Computed values

KCuAl2Se4 in I-4
functional: DFT (r2SCAN)
lowest optical phonon at the zone centre (negative if imaginary): 42.75 cm⁻¹

SrPdP in P63/mmc
functional: HSE03+SOC
lowest optical phonon at the zone centre (negative if imaginary): 72.87 cm⁻¹

SrCuGe in P63/mmc
functional: hybrid DFT (HSE06)
lowest optical phonon at the zone centre (negative if imaginary): 67.23 cm⁻¹

AgTi4 in I4/mmm, applied [100]–[001] shear of +4.5%
functional: DFT (PBEsol)
lowest optical phonon at the zone centre (negative if imaginary): 92.15 cm⁻¹

Cs2PbZnF6 in Fm-3m
functional: DFT (r2SCAN)
lowest optical phonon at the zone centre (negative if imaginary): 72.11 cm⁻¹
mean electronic relative permittivity: 2.732
long-wavelength refractive index (mean over directions): 1.653
birefringence (extraordinary less ordinary index): 0.000

MgLiVO4 in Cmcm
functional: vdW-DF2
lowest optical phonon at the zone centre (negative if imaginary): 117.4 cm⁻¹

BaSiP2O8 in C2/m, -2% uniaxial strain along [010]
functional: DFT (PBEsol)
lowest optical phonon at the zone centre (negative if imaginary): 79.87 cm⁻¹
mean electronic relative permittivity: 2.897
long-wavelength refractive index (mean over directions): 1.702

SrLa2SnO6 in R-3, -3% [11-20] uniaxial strain
functional: DFT (r2SCAN)
lowest optical phonon at the zone centre (negative if imaginary): 96.80 cm⁻¹
mean electronic relative permittivity: 4.030
long-wavelength refractive index (mean over directions): 2.008

Mg3Te2S in Cc, pressurized to 0.5 GPa
functional: DFT (r2SCAN)
lowest optical phonon at the zone centre (negative if imaginary): 46.39 cm⁻¹
mean electronic relative permittivity: 4.707
long-wavelength refractive index (mean over directions): 2.170

Ca2BiBr in R-3m, -1% uniaxial strain along [0001]
functional: hybrid DFT (HSE06)
lowest optical phonon at the zone centre (negative if imaginary): 31.06 cm⁻¹

P2Se3 (diphosphorus triselenide) in P-3m1
functional: DFT-LDA
lowest optical phonon at the zone centre (negative if imaginary): 90.53 cm⁻¹

CaMg2H6 in P4/mmm, +0.8% biaxial strain parallel to (110)
functional: DFT-LDA
lowest optical phonon at the zone centre (negative if imaginary): 155.8 cm⁻¹
mean electronic relative permittivity: 4.149
long-wavelength refractive index (mean over directions): 2.037

ε-bismuth(III) oxide in Pccn
functional: DFT (PBEsol)
lowest optical phonon at the zone centre (negative if imaginary): 30.19 cm⁻¹
mean electronic relative permittivity: 5.878
long-wavelength refractive index (mean over directions): 2.425
experimental value: Bi2O3 (monoclinic, P21/c): refractive index 2.45 (at 589 nm, only one index listed)

α-VIr in Cmmm, ε = -1.5% along [100], all other strain components zero
functional: hybrid DFT (HSE06)
lowest optical phonon at the zone centre (negative if imaginary): 131.8 cm⁻¹

Rb2LiBi in Cmcm, +1% biaxial strain parallel to (001)
functional: DFT (r2SCAN)
lowest optical phonon at the zone centre (negative if imaginary): 39.98 cm⁻¹

VCo in P21/m
functional: hybrid DFT (HSE06)
lowest optical phonon at the zone centre (negative if imaginary): 147.3 cm⁻¹

TiSi4C5 in R3m
functional: DFT (PBEsol)
lowest optical phonon at the zone centre (negative if imaginary): 91.51 cm⁻¹
mean electronic relative permittivity: 9.588
mean lattice thermal conductivity at 300 K: 127.5 W/(m K)
lattice thermal conductivity across the c axis at 300 K: 173.6 W/(m K)
mean lattice thermal conductivity at 300 K with a single isotope of each element: 145.2 W/(m K)
long-wavelength refractive index (mean over directions): 3.096

Li2TeIBr5 in Cm, +1% [100] uniaxial strain
functional: r²SCAN+D3(BJ)
lowest optical phonon at the zone centre (negative if imaginary): 58.72 cm⁻¹

CsScS2 in P63/mmc, -4.5% [1-100] uniaxial strain
functional: DFT (r2SCAN)
lowest optical phonon at the zone centre (negative if imaginary): 47.63 cm⁻¹

W2RhCo in I4/mmm
functional: MACE-MPA-0 (machine-learned potential)
lowest optical phonon at the zone centre (negative if imaginary): 117.5 cm⁻¹

Ti2Pd3 in C2/m
functional: SevenNet-l3i5 (machine-learned potential)
lowest optical phonon at the zone centre (negative if imaginary): 106.5 cm⁻¹

SbNO in Cc, -0.5% biaxial strain parallel to (001)
functional: hybrid DFT (HSE06)
lowest optical phonon at the zone centre (negative if imaginary): 124.1 cm⁻¹

SrPtGe3 in I4mm, +3.6% uniaxial strain along [001], other dimensions held
functional: DFT (r2SCAN)
lowest optical phonon at the zone centre (negative if imaginary): 88.38 cm⁻¹

BeZnGe2As4 in I-4
functional: DFT (PBEsol)
lowest optical phonon at the zone centre (negative if imaginary): 80.92 cm⁻¹